We ran HSE06 on a vacancy of O next to a vacancy of O in HfO2 (Pca21) (in its lowest form at each charge) (remark: the pair may not be bound; not checked against measurements) and found that its minimum eigenvalue of the elastic dipole tensor P(q = +2), electron chemical potential at the VBM (positive for a defect that expands the host) is -3.3 eV, its intermediate principal value of the elastic dipole tensor (positive = expansive) for charge state +2, Fermi level at the VBM is -1.0 eV and its maximum principal elastic dipole, charge +2, EF − E_VBM = 0 (positive for expansion) is 1.9 eV.
We ran PBE0-D3(BJ)/SMD//B3LYP-D4 on the aqueous cleavage of the Si-N bond of Si(NHSiH3)2F-NHSiH3 (a cluster model of silicon nitride) by HO2⁻ (keeping its O-O bond) (extra explicit waters: 3, etchant: 1 M, mechanism: associative) (remark: this method missed its lab check; ωB97M-V's Si-N barriers are far below those from measured etch rates) and found that its Gibbs free energy of activation ΔG‡ at 25 °C for the greatest climb from the reactants or any previously reached minimum is 36.9 kJ/mol and its common logarithm of the transition-state theory (TST) rate per bond per second in 1 molar etchant at 25 °C is 6.3.
When H2O adsorbed on bare rutile GeO2(110) (coverage 0.93 per nm², intact) is calculated with HSE06-D3//r²SCAN+rVV10 (remark: depends on the slab's thickness), the adsorption energy (negative if bound) is -1.34 eV.
When interstitial O in zinc-blende InP (F-43m) is calculated with HSE06 (remark: a further charge may be stable; a lower state may be missing; this method missed its lab check), the only thermodynamically stable charge state is 0.00 e.
When the reaction Si-H + H2S → Si-SH + H2 of one molecule with one Si-H bond in amorphous SiCN:H dielectric whose H atomic fraction is 39% (represented by Si36N22C28H54) (at one 1.5 Å bond picked for a low product, with the attacked Si bonded to 1 H, 1 N and 2 C, and the leaving H to 1 Si) is calculated with r²SCAN+rVV10 (remark: not checked against measurements; the glass is a bond-switching model), the reactant complex energy with respect to the isolated molecule and the empty glass is -0.44 eV.
We ran rev-vdW-DF2 on the band of the N-H stretch of hydrogen-bonded NH3 bonded to Al (the lower in wavenumber of 2 such; 3 modes per cell) on AlN(0001), with NH2 on three in four of the top Al atoms and NH3 on the rest (1.0 nm² cell) (remark: not checked against measurements; the slab has an unscreened polarization field) and found that its out-of-plane IR intensity per cell is 1.2 km/mol.
When a full inhibitor layer of 1-hexyne (bound by BuCCH → C6H9* + ½ H2) on clean Mo(110) (1.54 nm² periodic slab, molecular surface concentration 5.9 nm⁻²) is calculated with r²SCAN+rVV10 (remark: this method missed its lab check on layers' densities and losses), the mean ΔEr per molecule is -3.32 eV and the reaction energy for re-adsorption of the most weakly bound molecule is -2.22 eV.
We ran transition-state theory on ωB97M-V//PBE0-D3(BJ) on the gas-phase reaction AuMe3(PMe3) + HF → AuMe2F(PMe3) + CH4 (remark: not checked against measurements; the barrier from the reactants' complex may be much higher) and found that its log10 of the pseudo-first-order rate constant in s⁻¹ at 100 Pa of co-reactant and 200 °C is -3.8, its log10 of the pseudo-first-order rate constant in s⁻¹ at 100 Pa of co-reactant and 300 °C is -2.7 and its log10 of the pseudo-first-order rate constant in s⁻¹ at 100 Pa of co-reactant and 400 °C is -1.8.
We ran r²SCAN on r²SCAN+rVV10 geometries on an O atom (bonded to H and C, and to Ru of the surface) of intact adsorbed MeOH on bare Ru(0001) (coverage 0.99 per nm²) and found that its ground-state QTAIM charge of O is -1.18 e, its Bader charge on core-ionised O, counting the hole's positive charge is -1.11 e and its increase in the adsorbate's Bader electron population with the core hole (an overestimate of the charge transfer) is 0.47.
When a Si atom (in C4H12N2Si; bonded to 2 N, and to 2 Ru and Al of the surface) of reacted SiH2(NMe2)2 (split into C4H12N2Si (on Al and Ru) and 2 × H (on Ru)) on bare RuAl(110) (coverage 1.00 per nm²) is calculated with PBEsol ΔSCF on r²SCAN+rVV10 geometries (remark: its lab check passed, but had no case like this; other products may be lower), the Si 2p3/2 core-level binding energy (CLBE, Fermi-level reference, aligned to one measured peak) is 100.06 eV.
When gaseous TeOF4 (name: tetrafluorooxotellurium) is calculated with ωB97M-V//ωB97X-D3(BJ), the O 2p component of the MO emptied upon vertical ionization is 89 %, the F 2p component of the MO emptied upon vertical ionization is 6 % and the √⟨r²⟩ of the orbital emptied upon vertical ionization is 1.1 Å.
We ran ωB97M-V/SMD//B3LYP-D4 on the second transition state in the aqueous cleavage of the Si-O bond of SiF3-OSi(OH)3 (a cluster model of SiO2) by water (helped by NH4⁺) (3 further explicit waters, etchant at 1 mol/L, associative path; at this point: H transfer) and found that its Wiberg bond index of the Si–O bond to the leaving group is 0.67, its intrinsic atomic orbital (IAO) charge on the Si center is 2.02 e and its charge of the departing O atom in the intrinsic atomic orbital basis is -1.03 e.
When a Ga atom (bonded to 5 O; to 4 O without the defect; 3.88 Å from the defect) at an O vacancy holding two H (charge 0; as two H on metals; the missing O was bonded to 3 Ga; nearest metals Ga at 1.6 Å, Ga at 2.2 Å, Ga at 3.1 Å, Zn at 3.2 Å and Ga at 3.3 Å) in a-Ga-Zn-O (cation ratio Ga:Zn = 2:1) is calculated with LAK on r²SCAN geometries (remark: such values missed their lab check; a learned potential made the glass), the ⁷¹Ga quadrupole coupling constant (C_Q) is -10.6 MHz.
When a platinum interstitial defect (Pt_i) in romarchite (SnO) (under the most favourable growth conditions for the dopant, Δμ_Pt = -1.37 eV relative to the elemental phase) is calculated with r²SCAN+rVV10 with HSE06 band edges (remark: an unsure finite-size correction; a lower state may be missing; not checked against measurements), the defect formation energy at the valence band maximum (q = +2) is 3.48 eV, the defect formation energy at the valence band maximum (q = +1) is 3.01 eV, the defect formation energy at the valence band maximum (q = 0) is 2.96 eV and the formation energy with the Fermi level at midgap is 2.96 eV.
When the gas-phase dissociative electron attachment e⁻ + SiCl3(NEt2) → SiCl2(NEt2)⁻ + Cl is calculated with B2GP-PLYP-D3(BJ)//ωB97X-D3(BJ) (remark: not checked against measurements), the thermochemical threshold Eth(0 K) is 2.48 eV.
We ran r²SCAN+rVV10 on the etch step (*Si)3Si(NH2) + HCl(g) → (*Si)2SiCl(NH2) + *SiH (HCl breaking the Si-Si back bond) on H/Si(111) at a coverage of one H on every top-layer Si atom (1.15 nm² surface cell) and found that its transition-state shift in the cell's outward dipole moment, referenced to the surface before the step is -0.44 e Å, its charge q on the reacting Cl at the TS geometry by Hirshfeld partitioning is -0.22 e, its charge q on the reacting H at the TS geometry by Hirshfeld partitioning is -0.03 e and its dipole change Δμ per cell along the outward surface normal (adsorbed-product state minus starting surface) is -0.12 e Å.